Calculated properties

## rhombohedral CaCu4P2 (R-3m), biaxial ε_∥ = +1%, (0001) plane
r2SCAN+D3(BJ)-ATM results
calculated band gap E_g: 0.00 eV